DFT results

1. Nb3TiC3 in R3m, #160: DFT (r2SCAN) electronic density of states near the Fermi level (within about 0.2 eV) 0.550 states/eV per atom
2. Fe2CoPtNi2 in P4mm: hybrid DFT (HSE06) electronic density of states near the Fermi level (within about 0.2 eV) 0.403 states/eV per atom, DOS spin polarization near EF -45.68 %, largest local magnetic moment (spin contribution) 3.289 μ_B
3. hcp elemental tin (0001) surface in P6_3/mmc, #194, 16.0 Å thick layer: DFT (r2SCAN) electronic density of states near the Fermi level (within about 0.2 eV) 0.551 states/eV per atom
4. MgB in R-3m, (11-20) surface, 9.4 Å film: DFT-LDA (remark: doubtful) electronic density of states near the Fermi level (within about 0.2 eV) 0.335 states/eV per atom
5. CuAg5Au6 (001) surface in Immm, #71, 12.1 Å thick layer: SG4 (remark: doubtful) electronic density of states near the Fermi level (within about 0.2 eV) 0.318 states/eV per atom
6. CuNpPO in P4/nmm, #129: DFT (r2SCAN) electronic density of states near the Fermi level (within about 0.2 eV) 0.901 states/eV per atom, DOS spin polarization near EF 88.37 %, largest local magnetic moment (spin contribution) 2.857 μ_B
7. CoNb2 (101) surface in I4/mcm, #140, 9.6 Å thick layer: r2SCAN+rVV10 electronic density of states near the Fermi level (within about 0.2 eV) 1.059 states/eV per atom
8. PdTi5Sb2 (101) surface in I4/mcm, #140, 11.5 Å thick layer: r2SCAN+SOC electronic density of states near the Fermi level (within about 0.2 eV) 1.129 states/eV per atom